Calculated properties

Q: What does r2SCAN+rVV10 give for the reaction Si-N + H2 → Si-H + H-N of one molecule with one Si-N bond in a-Hf$_2$Si$_2$O$_5$N$_2$ (at one 1.78 Å bond picked for a low product, with the attacked Si bonded to 3 O and 1 N, and the leaving N to 3 Si at angles of 116° and 120° to the bond, with the molecule beside it, before it reacts) (remark: a learned potential made the glass)?
A: The distance of the departing nitrogen atom from the attacked silicon atom is 1.80 angstrom, the d(Si–H) between the attacked atom and the attacking atom from the molecule is 2.44 angstrom, the distance between the attacking H of the molecule and the transferred H is 0.74 angstrom and the distance between the leaving-group nitrogen and the transferring hydrogen is 2.27 angstrom.